Calculated properties

With evGW0, we obtain for PbTe3 [P21/m] a theoretical band gap of 0.65 eV.